Simulation summary

m-HfO<sub>2</sub> (010) slab in vacuum (P21/c, 2 cation layers), adsorbate-free by r²SCAN+rVV10 (remark: not checked against measurements; it may have no barrier to the lower form; only metastable) -> layer-resolved ECoN averaged over both slab faces, cation layer 1 from the surface 4.9
non-crystalline SiO<sub>2</sub> carrying 4.1 OH per nm² of surface, surface O atom (bonded to Si, and to Si of the adsorbate; 0.4 Å below the adsorbate-free surface's top heavy atom) beside the adsorbed product of the step O-Si(OEt)3* + H2O → O-Si(OH)(OEt)2* + EtOH (earlier: Si(OEt)4 binds at O-H and loses OEt as EtOH), areal coverage of 0.69 per square nanometer by HSE06 ΔSCF on r²SCAN+rVV10 geometries (remark: its lab check passed, but had no case like this; one small patch, and a learned potential made the glass; the surface is metastable, as it has a lower form; the product may have lower forms) -> O 1s core ionization energy (relative to the vacuum level of the surface with no adsorbate, calibrated using one experimental peak) 537.95 eV, ΔE<sub>B</sub>(O 1s) relative to the substrate line -0.22 eV
InGaZnO<sub>4</sub> quenched into the amorphous state at 270 K ps⁻¹, Ga atom (with a share of the trapped electrons; neighbours O at 1.90, 1.95 and 1.95 Å; nearest metal In at 2.92 Å; 1.5 Å from the defect) at an O vacancy (charge 0; the missing O was bonded to 1 In, 1 Ga and 2 Zn; nearest metals Ga at 1.5 Å, In at 1.9 Å, Zn at 2.2 Å, Zn at 2.5 Å and In at 3.5 Å) by HSE06 on r²SCAN geometries (remark: such values missed their lab check; a learned potential made the glass) -> C_Q (e²qQ/h) of ⁷¹Ga 13.3 MHz, asymmetry parameter η of the electric field gradient tensor 0.53
Ta (Im-3m), Ni on Ta's site by RPBE + defect scattering theory -> dρ_0/dc (c → 0) 3.58 μΩ cm per at.%
an O vacancy holding one H in amorphous In-Ga oxide (In:Ga = 1:5), charge 0, with H bonded to Ga at 1.51 Å, In at 2.17 Å, and 2.13 Å from the nearest O by r2SCAN (remark: a learned potential made the glass) -> Bader net charge on hydrogen -0.36 e
gaseous tris(isopropylcyclopentadienyl)lanthanum (La(iPrCp)3), C atom (bonded to H, 2 C and La; C-C 1.41 Å, C-La 2.85 Å; one of 6 alike), isolated, in vacuum by RPBE ΔSCF on r²SCAN+rVV10 geometries (remark: its lab check passed, but lacked some of these elements) -> C 1s binding energy (referenced to the vacuum level, calibrated to one measured line) 289.09 eV, C 1s binding energy shift relative to C bonded to 4 H in gas-phase CH<sub>4</sub> -1.75 eV
the reaction MoO2Br* → MoO2* + Br* on Si-terminated hexagonal MoSi2(10-11) by rev-vdW-DF2 (remark: this method puts whole depositions too far uphill; the surface itself rearranges) -> reaction energy relative to isolated adsorbed species, without coadsorbate interactions -0.10 eV
reactant complex of the gas-phase ligand exchange Pt(CH3)2(cod) + AlCl3 → Pt(CH3)(cod)Cl + Al(CH3)Cl2, singlet; cod: 1,5-cyclooctadiene by PBE0-D3(BJ)//ωB97X-D3(BJ) (remark: not checked against measurements) -> relative enthalpy at 298 K (vs. separated reactants) -103.1 kJ mol⁻¹